Calculated properties

| crystal | symmetry | functional | ΔEf [eV/atom] |
|---|---|---|---|
| monoclinic CrVO3(OH) | Pc | r2SCAN+U | -2.13 |
| MnInCl3 | Pm-3m | r2SCAN meta-GGA | -1.35 |